Calculations on W on the Hf site (W_Hf) in ferroelectric orthorhombic hafnium dioxide (charge -2, spin 1, about C1 symmetry, nucleus: Hf with 7 O at 2.04 to 2.30 Å and 1 W at 2.88 Å, 2.88 Å from the atom with the most spin) with DD-PBE0 on HSE06 geometries (remark: hardly checked against measurements for such a metal; this charge is never the stable one; the electron may be partly the host's own; the isotropic part lacks core polarization) yield an isotropic ¹⁷⁷Hf hyperfine coupling a of -8.89 MHz and an axial ¹⁷⁷Hf hyperfine coupling b (A∥ = a + 2b) of -0.87 MHz.